First-principles data

Within r²SCAN, F on O's site next to Li on Zn's site in InGaZnO4 (P2/m) (with its cations ordered, in its lowest form at each charge) (remark: not checked against measurements) is found to have a relaxation volume (charge 0) of -1.8 Å³, a slope of the formation energy with tensile biaxial strain in the (001) plane (charge 0) of -29 meV/% and a slope of the formation energy with tensile strain under uniaxial stress along [100] (charge 0) of -11 meV/%. One He atom in low-k organosilicate glass (SiCOH) with a 1:3 CH3:Si ratio (Si₃₀C₁₀O₅₅H₃₀ supercell) (passing through the bottleneck of one cell (ring of 9 Si and 9 O), centred 2.13 Å from the nearest atom of the undeformed glass, tightest contact He to H at 2.21 Å) was studied in r²SCAN+rVV10 (remark: the glass is a bond-switching model; the top is approximate, as no saddle converged), where its length of the hop over the barrier equals 5.1 Å, its largest net move of an atom of the glass in the hop over the barrier equals 0.1 Å, its barrier of that single hop from its shallower side (at coarser settings) equals 0.06 eV and its barrier of that single hop from its deeper side (at coarser settings) equals 0.08 eV. Within HSE06-D3(BJ)//r²SCAN+rVV10, the reaction La* + 3 F* + 3 H2(g) → La vacancy + LaH3(g) + 3 HF(g) at a top La atom (originally bonded to 9 F) on LaF₃(0001) (in-plane supercell area: 1.33 nm2) (remark: r2SCAN+rVV10 missed its lab check on which materials etch) is found to have an overall reaction energy per atom removed of 13.00 eV. Within PBEsol, the band of the Si-O stretch of OH bonded to Si (mixed with the motion of the slab's own bonds; one mode per cell) at the reacting site before the step O-H* + HfCl4 → O-HfCl3* + HCl on SiO₂ (amorphous, dried, strained and exposed Si sites, 1.4 free OH/nm²) (slab model with a cell area of 1.5 nm²) (remark: such values missed their lab check in r2SCAN+rVV10; one small patch, and a learned potential made the glass) is found to have a harmonic wavenumber of 937 cm-1. Within PBEsol, t-phase Hf₀.₅Zr₀.₅O₂ (P42/nmc) with 6.25% Mg (cation-site basis) and 3.12% compensating O vacancies (O-site basis) (in-plane cell vectors of the polar phase's (001) plane scaled by -2% biaxial strain, own orientation of lowest energy, one special quasi-random Hf₁₅Zr₁₅Mg₂O₆₂ cell) (remark: not checked against measurements; the tetragonal cell is distorted, and is tetragonal only on average) is found to have a shortest edge of the pseudocubic cell of 4.939 Å, a middle edge of the pseudocubic cell of 5.110 Å and a longest edge of the pseudocubic cell of 5.162 Å. scission of surface-bound CHOH into surface-bound CH and OH on Mo(111) was studied in rev-vdW-DF2 (remark: not checked against measurements), where its reaction energy (each species adsorbed separately) equals -1.75 eV. Within LAK ΔSCF on r²SCAN geometries, an O atom (neighbours Ga at 1.84 Å (which has 4 O), Zn at 2.00 Å (4 O), Zn at 2.03 Å (4 O), Zn at 2.04 Å (5 O)) in amorphous indium gallium zinc oxide with an atomic ratio of In:Ga:Zn = 1:3:6 (melt-quench model no. 1, without defects) (remark: not checked against measurements; a learned potential made the glass) is found to have a core-level O 1s binding-energy shift (relative to its element's mean in the defect-free film) of 0.08 eV. Within r²SCAN+rVV10, a free-standing (101) slab of tetragonal (P42/nmc) HfO₂ with 5 cation layers (indices for (a, b, c) = (3.6, 3.6, 5.2) Å, 1 HCl(ads) per 45 Å² on each side) (remark: the same calculation in HSE06 missed its lab check; sensitive to the arrangement of H; the k-mesh can miss a band edge) is found to have an ionisation energy (from the bulk band edge, mean of both faces) of 8.14 eV. N on Si's site with added H near the interface of HfO2/SiO2 on Si0.75Ge0.25(001) strained to Si (depth 2.7 Å in Si₀.₇₅Ge₀.₂₅ from interface 1, upper Si₀.₇₅Ge₀.₂₅(001)/SiO₂ interface) was studied in HISS (remark: one site in one model; not checked against measurements), where its binding energy (positive if bound) relative to a free H atom (charge 0 before and after) equals 3.16 eV, its binding energy (positive if bound) relative to a free H atom (Fermi level at the VBM of Si0.75Ge0.25) equals 3.16 eV, its binding energy (positive if bound) relative to a free H atom (Fermi level at mid-gap of Si0.75Ge0.25) equals 3.16 eV and its binding energy (positive if bound) relative to a free H atom (Fermi level at the CBM of Si0.75Ge0.25) equals 2.84 eV. Within r²SCAN+rVV10, the reaction SiMe2(NMe2)2 → SiMe2(NMe2)* + NMe2* (SiMe2(NMe2)2 = bis(dimethylamino)dimethylsilane) on Pt(111) (clean surface) (1.07 nm² periodic slab model) (remark: this method missed its lab check on barriers; its electronic state is in doubt) is found to have an activation barrier (from the adsorbed state) of 1.01 eV and a transition-state energy (relative to the separated reactants) of -1.06 eV. Within r²SCAN + T-matrix, substitutional In on the Si site (InSi) in 3C-CSi (No. 216) (in the q = -1 charge state) (remark: not checked against measurements; the defect's scattering is probably a little low; a weak resonance can come from the cell's size) is found to have a resonant phonon-scattering frequency of 4.4 THz. The etch step (*Ge)(*Si)(*SiF)SiF + HF(g) → (*Ge)(*Si)SiF2 + *SiHF (HF breaking the Si-Si dimer bond; Ge in place of one of the site's Si neighbours) on Si(100) 2×1 with both atoms of every dimer bearing one F (in-plane supercell area: 1.18 nm2) was studied in transition-state theory on ωB97M-V//r²SCAN+rVV10 (remark: r2SCAN+rVV10 missed its lab check on barriers), where its log10 of the rate of crossing the barrier in s⁻¹ (from the gas at 1 Torr, per free site, 25 °C) equals -18.1, its log10 of the rate of crossing the barrier in s⁻¹ (from the gas at 1 Torr, per free site, 250 °C) equals -8.9, its log10 of the rate of crossing the barrier in s⁻¹ (from the gas at 1 Torr, per free site, 600 °C) equals -4.0, its log10 of the rate constant of crossing the barrier in s⁻¹ (from the adsorbed state, 25 °C) equals -14.9, its log10 of the rate constant of crossing the barrier in s⁻¹ (from the adsorbed state, 250 °C) equals -3.1 and its log10 of the rate constant of crossing the barrier in s⁻¹ (from the adsorbed state, 600 °C) equals 3.1. Within PBEsol, the 180° domain wall parallel to (21-30) in AlN (wurtzite, P6_3mc) (an IDB* broken by a kink at every 2.5 cells, which steps forward by shifting these kinks along, with both directions across the polar axis strained by -4%) (remark: not checked against measurements) is found to have a wall energy of 346.9 mJ/m², a barrier for the whole wall to move one step of 284.4 mJ/m² and a change in polarization across the wall of 308.6 μC/cm². A Ga atom (bonded to 4 O; to 5 O without the defect; 3.83 Å from the defect) at interstitial H (charge -1; as a hydroxyl; nearest metals Ga at 2.5 Å, In at 2.6 Å, Ga at 2.7 Å, In at 2.7 Å and In at 3.5 Å) in indium gallium oxide (amorphous, 1 In per 2 Ga) was studied in r²SCAN (remark: such values missed their lab check; a learned potential made the glass; metals trap two of the electrons, and in HSE06 such forms are almost never as stable as charge +1; includes a lasting rearrangement of the glass), where its quadrupole coupling C_Q of ⁷¹Ga equals 32.7 MHz and its field-gradient asymmetry η equals 0.78. Within r²SCAN+rVV10, the reaction OH* + EtSH → SEt* + H2O (EtSH = ethanethiol) on amorphous Al₂O₃ with 7.2 OH per 100 Å² of surface (1.11 nm² periodic slab model) (remark: this method missed its lab check on barriers; an unconfirmed saddle; one patch of a glass that a learned potential made; other bonds change too; the slab has a lower form) is found to have an activation barrier (from the adsorbed state) of 0.67 eV and a transition-state energy (relative to the separated reactants) of -0.18 eV. Within harmonic transition-state theory on rev-vdW-DF2, the formation of NHN* and H* from NHNH* on the Mo/N-terminated β-Mo₂N(001) slab (remark: this method missed its lab check on barriers) is found to have a log10 of the forward rate constant in s⁻¹ (200 °C) of 3.2, a log10 of the forward rate constant in s⁻¹ (300 °C) of 5.0, a log10 of the forward rate constant in s⁻¹ (400 °C) of 6.3, a log10 of the backward rate constant in s⁻¹ (300 °C, per site at unit coverages) of 2.5 and a log10 of the reaction probability per collision from the gas (300 °C) of 0.0. the reaction Al(CH3)3* → Al(CH3)2* + CH3* on Al-terminated θ-CuAl2(001) was studied in harmonic transition-state theory on optB88-vdW//rev-vdW-DF2 (remark: the same calculation in rev-vdW-DF2 missed its lab check on barriers), where its log10 of the forward rate constant in s⁻¹ (200 °C) equals 9.0, its log10 of the forward rate constant in s⁻¹ (300 °C) equals 9.4, its log10 of the forward rate constant in s⁻¹ (400 °C) equals 9.7, its log10 of the backward rate constant in s⁻¹ (300 °C, per site at unit coverages) equals 9.4 and its log10 of the reaction probability per collision from the gas (300 °C) equals -0.1. Within B2GP-PLYP-D3(BJ)//ωB97X-D3(BJ), the gas-phase dissociative electron attachment e⁻ + Ru(O2CH)2 → Ru(O2CH) + O2CH⁻ (remark: not checked against measurements) is found to have a thermochemical threshold energy at 0 K of 0.97 eV. Within r²SCAN + Boltzmann transport with a constant mean free path, CsCl-type LiPd (No. 221) (r2SCAN-optimized geometry) (remark: this method missed its lab check) is found to have an ordinary weak-field Hall coefficient at 295 K (negative if electron-like) of -0.895 ×10⁻¹⁰ m³/C. CH₃CHC(a) → CH₂CHC(a) + H(a) on TiN(100)-N/Ti was studied in rev-vdW-DF2 (remark: not checked against measurements), where its reaction energy (each species adsorbed separately) equals 0.94 eV. Within HISS, an interstitial O₂ molecule in 10:1:1 amorphous In-Ga-Zn oxide (ratio In:Ga:Zn) (at a site beside a void where it rests at charge 0 as a triplet O2 molecule, with O bonded to In at 2.61 Å, and O bonded to Zn at 2.40 Å, Fermi level at the conduction band minimum, against O2 gas) (remark: a learned potential made the glass; not checked against measurements, and a related check on crystals missed; without dispersion; one site in one model) is found to have a formation energy (charge 0) of 1.64 eV, a formation energy (charge -1) of 0.59 eV and a formation energy (charge -2) of -0.31 eV. The band of the antisymmetric N-C stretch of CH3 bonded to N (mixed with the skeletal bend at Hf bonded to Ge and three N; rock of CH3 bonded to N; 3 modes per cell) at the reacting site after the step Ge-H* + Hf(NMe2)4 → Ge-Hf(NMe2)3* + HNMe2 on hydrogen-terminated germanium (100)-(2×1) with one hydrogen atom at each end of every dimer (slab model with a cell area of 1.3 nm²) was studied in r²SCAN+rVV10 (remark: the product may have lower forms), where its mean length of the stretching bonds equals 1.448 Å, its Cartesian force constant between the bond's two atoms (along the bond) equals 20.6 eV/Å² and its share of the named motion in the band equals 57 %. the P63mc phase of ZnO incorporating 2.6×10²¹ Zr atoms per cm³ in place of 6.25% of its Zn atoms (regularly spaced neutral dopants, constrained to the pristine r2SCAN cell, no SO coupling) was studied in LAK on r²SCAN geometries (remark: not checked against measurements), where its mean energy of the lowest Zr d level in the conduction band (above the valence band edge) equals 4.05 eV, its bottom of the lowest Zr d level in the conduction band (above the valence band edge) equals 3.90 eV, its top of the lowest Zr d level in the conduction band (above the valence band edge) equals 4.09 eV, its filling of the lowest Zr d level in the conduction band equals 0.0 % and its share on Zr of the lowest Zr d level in the conduction band equals 66 %. Within DD-RSH-CAM, substitutional Ga on the Zr site (GaZr) in zircon-type O₄SiZr (remark: the carriers may be the host's own; a charge may not be stable; this method missed its lab check) is found to have a transition level above valence band (-1/-3) of 7.03 eV and a transition level below conduction band (-1/-3) of 0.95 eV. Within DD-r²SCAN, substitutional B on the Ga site next to a Ga monovacancy (BGa–VGa) in wurtzite GaN (No. 186) (overall spin moment 2 μB when the defect charge is -1, 1 μB when it is -2) (remark: such values missed their lab check) is found to have a vertical emission energy if radiative (electron capture at charge -1) of 0.90 eV, a vertical photoionization energy (electron release from charge -2) of 2.15 eV, a vertical emission energy if radiative (hole capture at charge -2) of 1.54 eV and a vertical photoionization energy (hole release from charge -1) of 2.79 eV. Within transition-state theory on rev-vdW-DF2//r²SCAN+rVV10, the etch step *IrF4 + *F → IrF5(g) (the Ir is an adatom, and takes F from the terrace) on Ir(111) with 8.8 F per nm² on its terrace (1.02 nm² cell) (remark: not checked against measurements; its electronic state is in doubt; the products lie above the transition state) is found to have a log10 of the rate constant of crossing the barrier in s⁻¹ (from the start of the path, 25 °C) of 1.7, a log10 of the rate constant of crossing the barrier in s⁻¹ (from the start of the path, 250 °C) of 6.5 and a log10 of the rate constant of crossing the barrier in s⁻¹ (from the start of the path, 600 °C) of 9.0. an isolated system of one neutral ruthenium atom and one neutral mercury atom (lowest state identified, spin-unrestricted SCF) was studied in scalar-relativistic r²SCAN, where its expectation value of S² (0.4 Å apart) equals 6.01, its expectation value of S² (0.45 Å apart) equals 6.02, its expectation value of S² (0.5 Å apart) equals 0.00, its expectation value of S² (0.6 Å apart) equals 0.00, its expectation value of S² (0.7 Å apart) equals 0.00 and its expectation value of S² (0.8 Å apart) equals 0.00. a vacuum-separated ZrO₂ (101) slab containing 8 cation planes and constructed from the non-centrosymmetric orthorhombic structure (space group Pca2_1) (polar axis ∥ c, biaxial strain ε = +1.5%, uncapped) was studied in one-shot HSE06 on r²SCAN+rVV10 orbitals and geometries (remark: not checked against measurements; it may have no barrier to the lower form; only metastable; the k-mesh can miss a band edge), where its ionisation energy (polarization's positive face) equals 6.14 eV, its ionisation energy (polarization's negative face) equals 7.40 eV, its electron affinity (polarization's positive face) equals 1.45 eV, its electron affinity (polarization's negative face) equals 2.71 eV and its calculated band gap (counting any surface states) equals 4.69 eV. Within ωB97X-D3(BJ), the gas-phase reaction between TaI₅ and SiCl₃ yielding TaI₄ and SiCl₃I by abstraction is found to have a Hirshfeld charge on the Ta in the first product of 0.28 e, a Si-I distance (new bond in the second product) of 2.39 Å, a Si-I Mayer bond order (new bond in the second product) of 1.24 and a Hirshfeld charge on the Si in the second product of 0.29 e. Within harmonic transition-state theory on rev-vdW-DF2, the reaction Al(C2H5)(EtCp)* → Al(EtCp)* + C2H5* on Al/Ir-terminated IrAl(110) (remark: this method missed its lab check on barriers; a much lower path may exist; no saddle was found on the path) is found to have a log10 of the forward rate constant in s⁻¹ (200 °C) of 2.5, a log10 of the forward rate constant in s⁻¹ (300 °C) of 4.7, a log10 of the forward rate constant in s⁻¹ (400 °C) of 6.2 and a log10 of the backward rate constant in s⁻¹ (300 °C, per site at unit coverages) of 5.3. ZrO₂:Ce (Pca2₁, Ce on 6.25% of cation sites) ((001) film, +2% biaxial strain, Zr₃₀Ce₂O₆₄ SQS cell, single domain, axis 1 = long axis, axis 3 ∥ P (fluorite reference)) was studied in r²SCAN+rVV10 (remark: not checked against measurements), where its elastic constant C11 equals 244 GPa, its elastic constant C22 equals 354 GPa, its elastic constant C33 equals 336 GPa, its elastic constant C23 equals 109 GPa, its elastic constant C13 equals 71 GPa and its elastic constant C12 equals 75 GPa. Within ωB97M-V/SMD//B3LYP-D4 with no outer waters, aqueous [Ti(OH)2(H2O)4]⁺ (octahedral, doublet) is found to have an intrinsic atomic orbital charge on Ti of 1.36 e, a mean intrinsic atomic orbital charge per hydroxide ligand of -0.50 e, a mean intrinsic atomic orbital charge per water ligand of 0.16 e, an intrinsic atomic orbital charge on the most positive H of 0.440 e and a spin population on Ti of 1.01.